| Formula | Space group | Case | Theory | Remark | Result |
|---|---|---|---|---|---|
| PbS | Cmcm | electrons | HSE06+SOC | - | highest power factor over relaxation time (300 K) 24 ×10¹⁰ W/(m K² s); highest power factor over relaxation time (600 K) 66 ×10¹⁰ W/(m K² s); highest power factor over relaxation time (900 K) 110 ×10¹⁰ W/(m K² s) |
| BiMg2SbO6 | R3 | - | r²SCAN | - | spontaneous polarisation 81.2 μC/cm²; switching barrier upper bound 112 meV/atom; polar well depth upper bound 53.2 meV/atom; ideal switching field upper bound 60.2 MV/cm; non-polar reference's energy above the crystal 53.2 meV/atom |
| tetragonal MnNiO6Te | P42nm | - | r2SCAN+U and HSE06 | - | elastic constant (C11) 269 GPa; elastic constant (C12) 182 GPa; elastic constant (C13) 139 GPa; elastic constant (C33) 425 GPa; elastic constant (C44) 115 GPa; elastic constant (C66) 198 GPa |
| β-F3Y | - | - | r²SCAN | - | Frohlich binding (hole) 840 meV; Frohlich binding (electron) 494 meV |
| CuPt-ordered AsIn2P | - | - | r2SCAN+rVV10 and r2SCAN | - | elastic constant (C11) 114 GPa; elastic constant (C12) 44.5 GPa; elastic constant (C13) 37.4 GPa; elastic constant (C33) 122 GPa; elastic constant (C44) 27.0 GPa; elastic constant (C14) -10.3 GPa |
| CaHf(BO3)2 | R-3 | - | r²SCAN | - | mean phonon frequency (Ca) 205 cm-1; mean phonon frequency (Hf) 153 cm-1; mean phonon frequency (B) 900 cm-1; mean phonon frequency (O) 502 cm-1 |
| wurtzite MnS | - | - | r²SCAN | - | calculated non-polar reference's band gap 1.42 eV |
| orthorhombic AlC2LiN4 | Pbcn | - | r²SCAN | - | mean phonon frequency (Li) 289 cm-1; mean phonon frequency (Al) 373 cm-1; mean phonon frequency (C) 897 cm-1; mean phonon frequency (N) 627 cm-1 |
| BiAl2Se4 | P4/nnc | at 300 K | r2SCAN+rVV10 | - | median speed (heat carriers along the best direction) 1.8 km/s; median lifetime (heat carriers along the best direction) 26 ps |
| monoclinic Ge4O9Sn | C2 | - | r²SCAN | signs depend on the cell's orientation | Pockels coefficient (r61) -13.4 pm/V; Pockels coefficient (r63) -7.24 pm/V; Pockels coefficient (r22) -5.82 pm/V; Pockels coefficient (r41) -4.62 pm/V; Pockels coefficient (r43) -3.94 pm/V; Pockels coefficient (r12) -3.00 pm/V |
| inverse spinel Zn2SnO4 | Imma | holes | r2SCAN+SOC | - | highest power factor over relaxation time (300 K) 24 ×10¹⁰ W/(m K² s); highest power factor over relaxation time (600 K) 33 ×10¹⁰ W/(m K² s); highest power factor over relaxation time (900 K) 38 ×10¹⁰ W/(m K² s) |
| orthorhombic AsK | P212121 | - | r2SCAN+rVV10 and r2SCAN | signs depend on the cell's orientation | piezoelectric stress coefficient (e14) 0.08 C/m²; piezoelectric stress coefficient (e25) 0.22 C/m²; piezoelectric stress coefficient (e36) -0.07 C/m² |
| VFeRuAl | F-43m | electrons | HSE06+SOC | - | Seebeck coefficient at 900 K (doping 1e+18 per cm³) -286 μV/K; Seebeck coefficient at 900 K (doping 1e+19 per cm³) -405 μV/K; Seebeck coefficient at 900 K (doping 1e+20 per cm³) -229 μV/K; Seebeck coefficient at 900 K (doping 1e+21 per cm³) -86 μV/K |
| tetragonal N2Sr2Zn | I4/mmm | - | HSE06+SOC | - | undoped Seebeck coefficient with scattering by density of states (900 K) -837 μV/K |
| monoclinic Te3Zr | P21/m | Te 3d core level, reference: NiTe2, in space group 164 | r²SCAN | - | binding energy from the Fermi level 572.09 eV; binding energy shift -0.53 eV; initial state part of the shift -0.89 eV; screening part of the shift 0.36 eV |
| La3CuGeS7 | P63 | - | r²SCAN | signs depend on the cell's orientation | second-harmonic coefficient (d31) 5.62 pm/V; second-harmonic coefficient (d33) -3.46 pm/V |